{"formula": "LaLuO3 (lanthanum lutetium oxide)", "sg": "P3m1", "case": "(11-20) facet, 7.5 Å thin film", "xc": "PBE0@PBE", "VBM depth below vacuum [eV]": 5.89}
{"formula": "Ti-Ga-Al compound TiGaAl", "sg": "I4_1md", "case": "neutral vacant aluminum site (next to 2 Al, 4 Ga and 6 Ti), calculated in a cell of 24 atoms", "xc": "DFT-PBEsol", "remark": "doubtful: the average over energy may be far from the value at the Fermi level itself, and can even change the other way", "average DOS within approximately ±0.4 eV of the Fermi level [states/eV per atom]": 0.482}
{"formula": "WMo3N4 (tungsten molybdenum nitride)", "sg": "P-3m1", "case": "vanadium atom occupying a tungsten lattice site, 1 out of 4", "xc": "DFT-r2SCAN", "average DOS within approximately ±0.4 eV of the Fermi level [states/eV per atom]": 0.401}
{"formula": "NbVO5 (niobium vanadium oxide)", "sg": "Cm", "case": "(010) facet, 7.4 Å thin film", "xc": "MACE-MPA-0+D3(BJ) (machine-learned potential)", "surface energy γ [J m-2]": 0.62}